r²SCAN run on Al2Pd9Zr (P4/mmm, tetragonal) finished: shear modulus = 64.6 GPa, elastic modulus = 173 GPa, Poisson's ratio σ = 0.34, theoretical density = 10.2 g/cm³, bulk modulus (K) = 182 GPa, universal anisotropic index = 1.3
r²SCAN run on Al2GaAg4 (P3m1, trigonal) finished: volume-normalised absorption cross-section of a small spherical particle in water over 400–700 nm = 9.9 μm²/μm³, volume-normalised absorption cross-section of a small spherical particle in water over 700–1350 nm = 3.0 μm²/μm³
r2SCAN+U run on Li2Ti2(PO4)3 (Pbcn) finished: c-axis electron effective mass = 8.3 m_0, me*[010] = 14 m_0, electron effective mass along [100] = 28 m_0
r²SCAN run on Fe4ZrHf2Si4 (Immm, orthorhombic) finished: average volume of hafnium atoms by Bader partitioning = 12.9 Å^3, average volume of zirconium atoms by Bader partitioning = 14.4 Å^3, average volume of iron atoms by Bader partitioning = 13.0 Å^3, average volume of silicon atoms by Bader partitioning = 17.0 Å^3
r2SCAN+rVV10 run on Zn2CuCa2Sb3 (P63/mmc, hexagonal), 121Sb Mössbauer spectroscopy finished: mean IS (vs. InSb) = 1.65 mm/s
r²SCAN run on Rh4Ru (I4/m, tetragonal) finished: mean net atomic charge of Ru from Bader analysis = 0.21 e, mean net atomic charge of Rh from Bader analysis = -0.05 e
r²SCAN run on Ga5FeHf (P4/mmm, tetragonal) finished: Vzz(Hf) = -7.17 ×10²¹ V/m², hafnium electric field gradient (EFG) asymmetry parameter = 0.00, absolute value of eQV_zz/h at the hafnium nucleus = 584 MHz, highest-frequency Hf NQR line = 125 MHz, Vzz(Fe) = 3.04 ×10²¹ V/m², iron electric field gradient (EFG) asymmetry parameter = 0.00
r²SCAN run on MgPd3Ag (C2/c) finished: shear modulus = 44.2 GPa, elastic modulus = 120 GPa, Poisson's ratio σ = 0.35, theoretical density = 9.59 g/cm³, bulk modulus (K) = 134 GPa, universal anisotropic index = 1.5